First-principles data

With PET-MAD-S 1.6 (machine-learned potential), we obtain for monoclinic GeHf2O8Si (C2/m) a K_0 of 248 GPa.